First-principles data

crystal; symmetry; case; method; remark; result
CdHgTe2; P3m1, no. 156; -; PBEsol; -; ΔEf -0.26 eV/atom
Rb2AgRhF6; Fm-3m, no. 225; -; DD-r2SCANH; doubtful: the step to a band edge, which was taken from another method's bands, may not hold here; calculated bandgap energy 5.64 eV
GaAl3SeTe5; Pm; -; rev-vdW-DF2; -; ΔEf -0.49 eV/atom
Al4P2AsSb; Pmm2, no. 25; -; r²SCAN; without LO-TO splitting; highest-frequency Γ mode without LO–TO splitting 404 cm^-1
Al5P2As3; I-4m2, no. 119; -; r²SCAN; -; "elastic stiffness c13 60.37 GPa; elastic stiffness c33 124.7 GPa; elastic stiffness c44 61.72 GPa; Poisson's ratio (Voigt–Reuss–Hill average) 0.256; empirically estimated Vickers hardness 7.231 GPa; longitudinal wave speed cL in a polycrystal 6.755 km s⁻¹"
HfS (hafnium monosulfide); P6_3/mmc, no. 194; keeping the TiS lattice; rSCAN; -; "density of states within about 0.2 eV of the Fermi energy 0.395 states/eV per atom; mean carrier speed at the Fermi energy 4.705 10⁵ m/s"
SrRu2O6; P-31m, no. 162; -; PET-OMAD-S (machine-learned potential); -; average volume per atom 13.5 Å³/atom
ZrTi2AlB; P4/mmm; -; r2SCAN+SOC; -; density of states within about 0.2 eV of the Fermi energy 0.574 states/eV per atom
TiIrCu; Cmcm, no. 63; pressure: 5 GPa; LDA (VWN); -; density of states within about 0.2 eV of the Fermi energy 0.436 states/eV per atom
NbTi3C2; Pm, no. 6; -; r²SCAN; -; calculated bandgap energy 0.00 eV
Ca2PdNiZn; Imm2; -; HSE12s; -; lowest zone-center optical phonon frequency (negative if imaginary) 102.4 cm^-1
Sc2AlN3; P-3m1; -; PET-MAD-S 1.6 (machine-learned potential); -; "elastic stiffness c44 156.4 GPa; Poisson's ratio (Voigt–Reuss–Hill average) 0.195; longitudinal wave speed cL in a polycrystal 10.05 km s⁻¹; shear sound speed (polycrystalline) 6.183 km s⁻¹; Debye temperature (elastic) 934.8 K"